DFT results

At the PBE+U level, TiSiO4 (F-43m) shows a Poisson's ratio (Voigt–Reuss–Hill average) of 0.392, a longitudinal wave speed c_L in a polycrystal of 8.890 km/s, an isotropic aggregate V_S of 3.747 km/s and a θ_D from elastic constants of 457.1 K.
According to r2SCAN meta-GGA, Mo2NbNi (Fm-3m) has a Poisson's ratio (Voigt–Reuss–Hill average) of 0.402.